First-principles data

When the (10-10) surface of Zr3Ti3GeSi2 (P-62m) (12.2 Å film) is calculated with HSE06, the calculated band-gap energy is 0.00 eV.

When monoclinic InGa6P2N2Sb3 (Cm) is calculated with MVS, the calculated band-gap energy is 0.00 eV.

When tetragonal In2GaP3 (P-4m2) is calculated with HSE06, the calculated band-gap energy is 1.58 eV.

We ran rev-vdW-DF2 on the orthorhombic KLiCu2Cl4(001) surface (I222) (12.0-Å-thick slab) (remark: doubtful: the result may owe much to the strain of another method's geometry) and found that its calculated band-gap energy is 2.22 eV.